Computed values

The bromine interstitial in Ta (Im-3m) (at 1 bar Br2, assuming no compound formation) was studied in RPBE on rescaled r²SCAN geometries (remark: not checked against measurements), where its log₁₀ ceq (dissolved Br atoms per host atom, T = 100 °C) equals -62.6, its log₁₀ ceq (dissolved Br atoms per host atom, T = 400 °C) equals -36.8 and its log₁₀ ceq (dissolved Br atoms per host atom, T = 800 °C) equals -24.8.
The bromine interstitial in Co (Fm-3m) (FM, at 1 bar Br2, compound formation neglected) was studied in PBEsol on rescaled RPBE geometries (remark: not checked against measurements; the small cell strains the interstitial, raising its energy), where its log₁₀ ceq (dissolved Br atoms per host atom, T = 100 °C) equals -81.9, its log₁₀ ceq (dissolved Br atoms per host atom, T = 400 °C) equals -47.1 and its log₁₀ ceq (dissolved Br atoms per host atom, T = 800 °C) equals -30.7.